First-principles data

When a phosphorus substitutional on nitrogen (3-fold site) in hexagonal ditungsten trinitride (1 in 24) is calculated with HSE06 (remark: doubtful: it includes the strain energy of another functional's geometry), the ΔE_sub is -0.55 eV. We ran r2SCAN on a tin substitutional on indium (site 3 of 3) in orthorhombic Ca2In8Ga (space group Cmmm, no. 65) (1 in 24) and found that its ΔE_sub is 0.21 eV. When a cadmium substitutional on copper in monoclinic Pt2CuS4 (space group P2/m, no. 10) (1 in 4) is calculated with rev-vdW-DF2 (remark: doubtful: it includes the strain energy of another functional's geometry), the ΔE_sub is 0.27 eV. We ran PET-OMat-S (machine-learned potential) on a gold substitutional on iridium (site 1 of 2) in orthorhombic TaIr (space group Pmma, no. 51) (1 in 12) and found that its ΔE_sub is 1.23 eV. When Mn substituting for Nb in NbRu2Al (space group Fm-3m) (1 in 8) is calculated with PBEsol, the ΔE_sub is 1.06 eV. When an iron substitutional on aluminum (site 1 of 2) in trigonal In4Al2P3As3 (space group P3m1, no. 156) (1 in 8) is calculated with MACE-MPA-0 (machine-learned potential), the ΔE_sub is 1.97 eV. We ran r2SCAN+D3(BJ) on a bromine substitutional on oxygen (site 3 of 3) in monoclinic Ba2WO3F4 (space group Cc, no. 9) (1 in 12) and found that its ΔE_sub is 5.30 eV. We ran vdW-DF-cx on a hafnium substitutional on tantalum in monoclinic TaZn2Al5 (space group C2/m, no. 12) (1 in 4) (remark: doubtful: it includes the strain energy of another functional's geometry) and found that its ΔE_sub is -0.58 eV.